First-principles data

HISS predicts that an interfacial Si vacancy (V_Si) at SiO2/Si(001), model 3 (4.8 Å into the Si from interface 2, at a site bonded to 4 Si) (remark: one site in one model; one charge is only metastable; a nearby site is lower; a lower state of another sort isn't counted; the defect moves or rebonds away from this site; the carrier is trapped on other atoms nearby; not converged with the cell's size; the same calculation in HSE06 missed its lab check) has an energy of the -1/-2 charge transition level above the valence-band maximum of silicon of 1.59 eV. HSE06 predicts that an O vacancy near the interface of HfO2/SiO2 on Si(110) (1.6 Å into the amorphous SiO2 from interface 2, the first interface of SiO2 with HfO2, at a site bonded to 2 Si) (remark: one site in one model; one charge is only metastable; not converged with the cell's size; this method missed its lab check) has an energy of the +2/0 charge transition level above the valence-band maximum of silicon of -0.93 eV, an Ec − E(+2/0), Si of 2.05 eV, a +2/0 trap level above the valence band edge of amorphous SiO2 of 2.73 eV, an Ec − E(+2/0), amorphous SiO2 of 4.74 eV, a +2/0 trap level above the valence band edge of amorphous HfO2 of 1.93 eV and an Ec − E(+2/0), amorphous HfO2 of 3.63 eV.